According to PBEsol, substitutional Mo on the Ti site in Ti$_2$ZrHfN$_4$ (space group P4/mmm, #123) (1 in every 8 substituted) (remark: doubtful) has a ΔE$_{sub}$ of 2.95 eV.

At the PET-OMat-S (machine-learned potential) level, substitutional Na on the Nb site in Nb$_3$Te$_4$ (space group P6$_3$/m, #176) (1 in every 18 substituted) shows a ΔE$_{sub}$ of 0.84 eV.

According to PBEsol, substitutional Zn on the Pt site (4-fold site) in NiPt$_2$Pd$_3$Ge$_3$ (space group Pm, #6) (1 in every 8 substituted) has a ΔE$_{sub}$ of 0.81 eV.

At the BEEF-vdW level, substitutional Pt on the Pd site in PdMnNb$_2$ (space group P4/mmm, #123) (1 in every 8 substituted) shows a ΔE$_{sub}$ of -0.61 eV.

At the r2SCAN level, substitutional Ga on the In site in Pb$_3$InZr$_5$ (space group P6$_3$/mcm, #193) (1 in every 4 substituted) shows a ΔE$_{sub}$ of -0.94 eV.

According to r2SCAN+SOC, substitutional Sn on the Ge site (8-fold site) in Pd$_{25}$Ge$_9$ (space group P$\bar{3}$, #147) (1 in every 9 substituted) has a ΔE$_{sub}$ of 0.19 eV.

At the r2SCAN+rVV10 level, Y substituting for Sc in thortveitite-type Sc2Ge2O7 (space group C2/m) (1 in 6) shows a ΔE$_{sub}$ of -0.69 eV.

According to r2SCAN+rVV10, substitutional Ag on the Cu site in Bi$_3$CuLa$_5$ (space group P6$_3$/mcm, #193) (1 in every 4 substituted) has a ΔE$_{sub}$ of -0.33 eV.

At the PBEsol level, substitutional Fe on the Zn site (next to 3 Se and 1 Te) in Zn$_5$Se$_4$Te (space group Cm, #8) (1 in every 15 substituted) shows a ΔE$_{sub}$ of 1.71 eV.

According to r2SCAN, Cu substituting for Ta (7-fold site) in Ta3B4 (space group Immm) (1 in 15) has a ΔE$_{sub}$ of 2.69 eV.

At the WC level, substitutional Ni on the Co site (next to 7 Si and 1 V) in Co$_2$VSi$_3$ (space group R3m, #160) (1 in every 8 substituted) (remark: doubtful: it includes the strain energy of another functional's geometry) shows a ΔE$_{sub}$ of -0.09 eV.

According to r2SCAN+SOC, Sc substituting for Nb in NbVGe2Sb2 (space group P4mm) (1 in 4) has a ΔE$_{sub}$ of -0.50 eV.

According to SevenNet-l3i5 (machine-learned potential), substitutional O on the F site in lanthanum fluorosulfide (space group P$\bar{6}$m2, #187) (1 in every 18 substituted) has a ΔE$_{sub}$ of 1.42 eV.

At the PBEsol level, an As-on-Ge substitution (As_Ge) in PdBaGeSi2 (space group I4mm, No. 107) (1 in 5) shows a ΔE$_{sub}$ of -0.26 eV.

According to r2SCAN+SOC, substitutional Al on the Mg site (next to 4 Ag and 4 Mg) in AgLaMg$_2$ (space group F$\bar{4}$3m, #216) (1 in every 16 substituted) (remark: doubtful: it includes the strain energy of another functional's geometry) has a ΔE$_{sub}$ of -0.22 eV.

According to AM05, the P_S defect (site 2 of 3) in HK3OS4W (space group Pmn21) (1 in 16) (remark: doubtful: it includes the strain energy of another functional's geometry) has a ΔE$_{sub}$ of 2.82 eV.